First-principles data

Crystal, Space group, Theory, Result
monoclinic TaMo₂W₃Al₂, C2, GGA-PBEsol, calculated bandgap energy 0.00 eV
tetragonal PtCdIn, P4/nmm, PET-OMat-S (machine-learned potential), K0 83 GPa